## MgCoP4O12 [C2/c]
r2SCAN+U results
elastic stiffness constant C$_{11}$: 93.8 GPa
elastic stiffness constant C$_{12}$: 37.2 GPa
elastic stiffness constant C$_{13}$: 41.4 GPa
elastic stiffness constant C$_{22}$: 144 GPa
elastic stiffness constant C$_{23}$: 63.8 GPa
elastic stiffness constant C$_{33}$: 115 GPa

## tetragonal Sc$_{3}$IrAu$_{2}$ intermetallic [No. 123]
r²SCAN results
atomic volume: 18.4 A^3/atom

## hexagonal zirconium tantalum boride (Zr$_{2}$TaB$_{6}$) [No. 191]
r²SCAN results
CIE L*: 74
a* coordinate in CIELAB color space: 3
CIE b*: 0.00
metric chroma C*$_{ab}$: 3

## orthorhombic Ti$_{4}$Mo$_{3}$Zn intermetallic [No. 47]
r²SCAN results
bulk modulus K: 160 GPa

## monoclinic potassium strontium iridium oxide (K$_{3}$Sr$_{2}$IrO$_{6}$) [No. 12]
r²SCAN results
E_above_hull: 35 meV per atom
E$_{coh}$ per atom: 4.41 eV/atom
mass per unit volume: 4.99 g/cm³
formation energy E$_{f}$ calculated with spin–orbit coupling (SOC): -1.894 eV/atom

## tetragonal lead(II) telluride (PbTe) [No. 139]
r2SCAN+rVV10 shifted to the HSE06 gap results
zero-frequency electronic refractive index: 4.12
high-frequency relative permittivity: 17.0
n(589 nm): 7.23
static electronic birefringence: 0.819
optical anisotropy Δn (589 nm): 3.704
energy at which direct absorption first reaches 1 per micrometre: 1.73 eV
measured: PbTe (Fm-3m): refractive index = 5.5 (at 10600 nm, 298 K), electronic permittivity = 31.8

## monoclinic sodium protactinium plutonium telluride (Na$_{3}$PaPu$_{2}$Te$_{6}$) [No. 12]
r2SCAN+rVV10 results
plasma energy ħω_p: 0.28 eV
√⟨v_F²⟩: 0.33 ×10⁵ m/s
product of resistivity and mean free path: 245 ×10⁻¹⁶ Ω m²
ħω_p,min: 0.13 eV
max. plasma freq.: 0.34 eV
product of bulk resistivity and mean free path (ρ$_{0λ}$) along the optimal axis: 158 ×10⁻¹⁶ Ω m²

## monoclinic AgAu$_{4}$Sn intermetallic [No. 12]
r²SCAN results
DOS at the Fermi level: 0.25 per eV per atom

## Ba5Sr5In2 [C2/m]
r²SCAN results
DOS at the Fermi level: 0.90 per eV per atom

## BaFe2Nb2(PO4)6 [P21/c]
r2SCAN+U results
energy offset ΔE to the next same-spin valence band: 0.01 eV

## FeSbO2F2 [C2/c]
HSE06 results
largest magnitude of the magnetisation integrated over one Fe-centred atomic sphere: 4.08 μ_B
largest magnitude of the magnetisation integrated over one O-centred atomic sphere: 0.10 μ_B

## CaAu4Al3 [P4/mmm]
r²SCAN results
imaginary part of the interband dielectric function at 0.5 eV: 76
imaginary part of the interband dielectric function at 0.75 eV: 71
imaginary part of the interband dielectric function at 1 eV: 56
imaginary part of the interband dielectric function at 1.25 eV: 35
imaginary part of the interband dielectric function at 1.5 eV: 28
imaginary part of the interband dielectric function at 2 eV: 16

## rhombohedral erbium rhodium silicide (Er$_{2}$Rh$_{3}$Si) [No. 166]
r²SCAN results
bulk modulus K: 160 GPa

## SrRhZn2 [Cmcm]
r²SCAN results
electric field gradient (EFG) V$_{zz}$ at strontium nuclei: 7.21 ×10²¹ V/m²
quadrupole asymmetry parameter for strontium: 0.90
size of the Sr NMR quadrupolar coupling C$_{Q}$: 53.2 MHz
highest-frequency Sr NQR line: 8.26 MHz
electric field gradient (EFG) V$_{zz}$ at rhodium nuclei: 2.58 ×10²¹ V/m²
quadrupole asymmetry parameter for rhodium: 0.36

## orthorhombic rubidium nickel antimonide (Rb$_{2}$NiSb$_{2}$) [No. 63]
r2SCAN with spin–orbit coupling results
spin splitting of the valence band: 0.00 meV
k-linear spin-splitting coefficient of the valence band: 0.00 eV Å
conduction band spin-splitting energy: 0.00 meV
conduction-band spin-splitting coefficient α: 0.00 eV Å

## LaAgSbO [P4/nmm]
r²SCAN results
imaginary part of the interband dielectric function at 3 eV: 9.3
imaginary part of the interband dielectric function at 5 eV: 7.4

## orthorhombic SrAg$_{3}$Zn$_{2}$ intermetallic [No. 63]
r²SCAN results
imaginary part of the interband dielectric function at 0.5 eV: 74
imaginary part of the interband dielectric function at 0.75 eV: 44
imaginary part of the interband dielectric function at 1 eV: 38
imaginary part of the interband dielectric function at 1.25 eV: 34
imaginary part of the interband dielectric function at 1.5 eV: 27
imaginary part of the interband dielectric function at 2 eV: 14

## tetragonal Sr$_{3}$Mg$_{2}$Zn intermetallic [No. 123]
r²SCAN results
electric field gradient (EFG) V$_{zz}$ at magnesium nuclei: -0.08 ×10²¹ V/m²
quadrupole asymmetry parameter for magnesium: 0.00
size of the Mg NMR quadrupolar coupling C$_{Q}$: 0.376 MHz
highest-frequency Mg NQR line: 0.113 MHz
electric field gradient (EFG) V$_{zz}$ at zinc nuclei: -0.07 ×10²¹ V/m²
quadrupole asymmetry parameter for zinc: 0.00

## orthorhombic CuSmBaTeSe$_{2}$ [No. 63]
r2SCAN+rVV10 results
electron DOS mass m$_{de}$: 0.73 m0
300 K effective density of conduction-band states N$_{C}$: 1.6e+19 cm⁻³
CB1–CB2 separation: 0.37 eV
hole eff. mass: 0.53 m0
m$_{dh}$*: 0.70 m0
N$_{v}$ at 300 K: 1.5e+19 cm⁻³

## GdGeSbO6 [P312]
r²SCAN results
Gd atomic magnetic moment μ(Gd): 6.88 μ_B

## triclinic C$_{14}$H$_{8}$F$_{16}$I$_{2}$N$_{2}$ [No. 2]
r2SCAN+rVV10 results
size of the I NMR quadrupolar coupling C$_{Q}$: 2089 MHz
highest-frequency I NQR line: 627 MHz

## orthorhombic yttrium tritelluride (YTe$_{3}$) [No. 63]
r2SCAN+rVV10 results
electric field gradient (EFG) V$_{zz}$ at yttrium nuclei: -0.53 ×10²¹ V/m²
quadrupole asymmetry parameter for yttrium: 0.35

## cubic cesium sodium niobium fluoride (Cs$_{2}$NaNbF$_{6}$) [No. 225]
r²SCAN results
electron effective mass: 16.00 m0

## monoclinic rubidium mercury zinc fluoride (RbHgZnF$_{6}$) [No. 12]
HSE06 results
computed minimum direct band gap: 0.44 eV

## Ni6Ge2P [P-62m]
r²SCAN results
bulk modulus K: 195 GPa

## tetragonal SrCoGa$_{6}$ intermetallic [No. 123]
r²SCAN results
average Sr Bader charge: 1.32 e
average Co Bader charge: -0.55 e
average Ga Bader charge: -0.13 e

## monoclinic cadmium iron iridium oxide (Cd$_{2}$FeIrO$_{6}$) [No. 14]
r2SCAN+U results
total magnetic moment per atom: 0.00 μ_B/atom

## C5H8LiNO4 [P212121]
r2SCAN+rVV10 results
formation enthalpy: -0.73 eV/atom

## monoclinic C$_{11}$H$_{8}$N$_{2}$ [No. 9]
HSE06 results
computed bandgap: 3.44 eV

## trigonal SrHfAs$_{2}$O$_{8}$ [No. 147]
r²SCAN results
K/μ: 1.29
speed of sound (longitudinal): 3.94 km/s
shear-wave speed c$_{s}$: 2.44 km/s
mean sound speed: 2.69 km/s
T$_{Debye}$: 324 K
κ$_{min}$: 0.81 W/(m·K)

## monoclinic bismuth indium sulfide (BiIn$_{3}$S$_{4}$) [No. 9]
r2SCAN+rVV10 results
bulk modulus K: 37 GPa

## monoclinic YRbP$_{4}$O$_{12}$ [No. 14]
r²SCAN results
electron effective mass: 0.56 m0